{"compound": "HgMgTeSe", "space_group": "R3m, No. 160", "method": "AMSET without the carriers' screening of phonons (r2SCAN's bands fitted to HSE06's, with spin-orbit coupling)", "share of polar phonons in the pure crystal's scattering of holes at 600 K [%]": 94, "ratio of the best axis's peak power factor with holes at 600 K by AMSET to the worst axis's at that doping": 62.6, "peak power factor with holes at 600 K by AMSET along the best axis [μW/(cm K²)]": 8.5, "conductivity with 10¹⁹ holes per cm³ at 600 K by AMSET [S/cm]": 47, "mobility with 10¹⁹ holes per cm³ at 600 K by AMSET [cm²/(V s)]": 30}